Simulation summary

When a neutral Te vacancy (3-fold site) in Sb2STe2 in R3m (35-atom cell, from the pure elements) is calculated with r²SCAN+D3(BJ) (remark: doubtful: it includes the strain energy of another functional's geometry), the ΔE_f is 1.49 eV.
When a neutral V_{Mo} center in MoSe2Te2W in P3m1 (24-atom simulation cell, with respect to the elemental phases) is calculated with LDA (remark: doubtful: it includes the strain energy of another functional's geometry), the ΔE_f is 3.97 eV.
We ran AM05 on a neutral V_{Ta} center in HfN3NbTa in P21/m (24-atom simulation cell, with respect to the elemental phases) (remark: doubtful: it includes the strain energy of another functional's geometry) and found that its ΔE_f is 0.64 eV.
We ran r2SCAN on a neutral P_{W} center in PW in P-6m2 (36-atom supercell, P-rich conditions) and found that its ΔE_f is 2.78 eV.